When Mg2ZnO3 in P-3m1 (-0.5% biaxial strain in the (11-20) plane) is calculated with SCAN, the electron band mass is 0.33 m0. When Hf2TiSnO8 in Immm (uniaxial strain ∥ [010]: +0.75%) is calculated with PBEsol, the electron band mass is 0.73 m0.